With r²SCAN, we obtain for NiPt2Si2 in P-1 a distance between the nearest nickel and silicon atoms of 2.36 Å and a distance between the nearest platinum and silicon atoms of 2.43 Å. With r²SCAN, we obtain for orthorhombic LiLaNp₂O₈ in Cmmm a distance between the nearest neptunium and oxygen atoms of 1.92 Å, a distance between the nearest lithium and oxygen atoms of 2.23 Å and a distance between the nearest lanthanum and oxygen atoms of 2.40 Å. With r²SCAN, we obtain for monoclinic Sr₂Pd₆P in C2/m a distance between the nearest palladium and phosphorus atoms of 2.37 Å and a distance between the nearest strontium and palladium atoms of 2.97 Å. Calculations on tetragonal PdCuZn₂ in P4/mmm with r²SCAN yield a distance between the nearest copper and zinc atoms of 2.63 Å and a distance between the nearest palladium and zinc atoms of 2.63 Å. Calculations on monoclinic Sr₃ZrTi₂O₉ in C2/m with r²SCAN yield a distance between the nearest titanium and oxygen atoms of 1.92 Å, a distance between the nearest zirconium and oxygen atoms of 2.07 Å and a distance between the nearest strontium and oxygen atoms of 2.60 Å. Calculations on trigonal Ca₃Cu₂Zn₂As₄ in P-3m1 with r²SCAN yield a distance between the nearest copper and arsenic atoms of 2.40 Å, a distance between the nearest zinc and arsenic atoms of 2.52 Å and a distance between the nearest calcium and arsenic atoms of 3.01 Å. With r2SCAN+rVV10, we obtain for rhombohedral SrBi₂O₄ in R-3m a distance between the nearest bismuth and oxygen atoms of 2.01 Å and a distance between the nearest strontium and oxygen atoms of 2.54 Å. With r2SCAN+rVV10, we obtain for anti-Ruddlesden-Popper Ba4Sb2O in I4/mmm a distance between the nearest barium and oxygen atoms of 2.62 Å and a distance between the nearest barium and antimony atoms of 3.50 Å. With r²SCAN, we obtain for Ca6Pd2Ag in Immm a closest Pd–Pd contact distance of 2.78 Å, a distance between the nearest calcium and palladium atoms of 2.88 Å, a distance between the nearest palladium and silver atoms of 3.06 Å and a distance between the nearest calcium and silver atoms of 3.27 Å. Calculations on orthorhombic Ta₃Nb₄Pd in Pmmm with r²SCAN yield a distance between the nearest niobium and palladium atoms of 2.78 Å and a distance between the nearest tantalum and niobium atoms of 2.78 Å. Calculations on orthorhombic LaMg₄Pt in Pmma with r²SCAN yield a distance between the nearest magnesium and platinum atoms of 2.67 Å and a distance between the nearest lanthanum and platinum atoms of 2.96 Å. With r2SCAN+rVV10, we obtain for Li3Ba2GaBi4 in P-4m2 a distance between the nearest lithium and bismuth atoms of 2.77 Å, a distance between the nearest gallium and bismuth atoms of 2.88 Å and a distance between the nearest lithium and barium atoms of 3.75 Å. Calculations on monoclinic ZnMoO₄ in C2/c with r2SCAN+rVV10 yield a distance between the nearest molybdenum and oxygen atoms of 1.75 Å and a distance between the nearest zinc and oxygen atoms of 1.97 Å. With r2SCAN+rVV10, we obtain for rhombohedral Na₄YNp₃Se₈ in R-3m a distance between the nearest yttrium and selenium atoms of 2.88 Å, a distance between the nearest neptunium and selenium atoms of 2.93 Å and a distance between the nearest sodium and selenium atoms of 3.01 Å. With r2SCAN+rVV10, we obtain for trigonal Cs₂AgRuCl₆ in P-3m1 a distance between the nearest ruthenium and chlorine atoms of 2.40 Å, a distance between the nearest silver and chlorine atoms of 2.69 Å and a distance between the nearest cesium and chlorine atoms of 3.58 Å. Calculations on monoclinic Li₃CuNp₂S₆ in C2/m with r²SCAN yield a distance between the nearest lithium and sulfur atoms of 2.65 Å, a distance between the nearest copper and sulfur atoms of 2.66 Å and a distance between the nearest neptunium and sulfur atoms of 2.69 Å. With r²SCAN, we obtain for tetragonal CaMgPd₆ in P4/mmm a distance between the nearest magnesium and palladium atoms of 2.76 Å, a closest Pd–Pd contact distance of 2.76 Å and a distance between the nearest calcium and palladium atoms of 2.84 Å. Calculations on triclinic FeNi₃Ir₂ in P-1 with r²SCAN yield a distance between the nearest iron and nickel atoms of 2.53 Å, a closest Ni–Ni contact distance of 2.53 Å and a distance between the nearest nickel and iridium atoms of 2.54 Å. With r²SCAN, we obtain for orthorhombic Mn₄GeP in Pnma a distance between the nearest manganese and phosphorus atoms of 2.37 Å and a distance between the nearest manganese and germanium atoms of 2.42 Å. With r²SCAN, we obtain for Ta3V2Mo in Cmmm a distance between the nearest tantalum and molybdenum atoms of 2.74 Å and a distance between the nearest tantalum and vanadium atoms of 2.75 Å. Calculations on monoclinic VSbO₂ in C2/m with r2SCAN+U yield a distance between the nearest vanadium and oxygen atoms of 2.05 Å and a distance between the nearest antimony and oxygen atoms of 2.25 Å. Calculations on Ba2MnGaS5 in Cmc21 with r2SCAN+rVV10 yield a distance between the nearest gallium and sulfur atoms of 2.22 Å, a distance between the nearest manganese and sulfur atoms of 2.30 Å and a distance between the nearest barium and sulfur atoms of 3.07 Å. With r2SCAN+rVV10, we obtain for SrLaSe2 in P4/mmm a distance between the nearest lanthanum and selenium atoms of 3.07 Å and a distance between the nearest strontium and selenium atoms of 3.07 Å. With r²SCAN, we obtain for orthorhombic CaPd₅As₂ in Immm a distance between the nearest palladium and arsenic atoms of 2.40 Å and a distance between the nearest calcium and arsenic atoms of 3.11 Å.